Q: What does WC give for Zr4NiSi (I422)?
A: The average DOS within approximately ±0.2 eV of the Fermi level is 1.148 states/eV per atom.